DFT results

Compound & Space group & System & Theory & DOS within ~0.2 eV of EF [states/eV per atom] \\
\hline
(110)-oriented ZnRu2W surface & P4/mmm & t_film = 8.6 Å & r²SCAN+D3(BJ)-ATM & 0.581 \\
BaAsF & C2/m & - & rev-vdW-DF2 & 0.111 \\